First-principles data

## gaseous MoO2(OH)2, name: dihydroxodioxomolybdenum
B2GP-PLYP-D3(BJ)//ωB97X-D3(BJ) results
remark: not checked against measurements
adiabatic IP: 11.07 eV
vertical electron affinity EA_v: -0.12 eV
adiabatic electron affinity (AEA): 1.26 eV
vertical detachment energy (VDE) of the anion: 2.15 eV

## gaseous GeCl2(OiPr), name: dichloro(isopropoxo)germanium
B2GP-PLYP-D3(BJ)//ωB97X-D3(BJ) results
remark: not checked against measurements; the ion is at best metastable
adiabatic IP: 7.77 eV

## gaseous CH2Br2, name: dibromomethane
PBE0-D3(BJ)//ωB97X-D3(BJ) results
remark: not checked against measurements
adiabatic ionisation energy to the rearranged cation: 9.93 eV
EA_ad (anion is a loosely bound fragment complex): 0.90 eV
VDE of the anion (dissociated into weakly bound fragments): 3.51 eV

## gaseous CH2NHMe, name: methylaminomethyl radical
r2SCAN-D4//ωB97X-D3(BJ) results
adiabatic IP: 5.99 eV

## gaseous AlHEt2, name: diethylhydridoaluminium
r2SCAN-D4//ωB97X-D3(BJ) results
adiabatic IP: 8.24 eV

## gaseous MoCl4(NEtMe), name: tetrachloro(ethylmethylamido)molybdenum
r2SCAN-D4//ωB97X-D3(BJ) results
remark: not checked against measurements; the ion is at best metastable
adiabatic IP: 7.93 eV

## gaseous GeH(py), name: hydrido(pyridine)germanium
ωB97M-V//ωB97X-D3(BJ) results
remark: not checked against measurements
adiabatic IP: 5.74 eV

## gaseous CH2I, name: iodomethyl radical
ωB97M-V//ωB97X-D3(BJ) results
adiabatic IP: 8.35 eV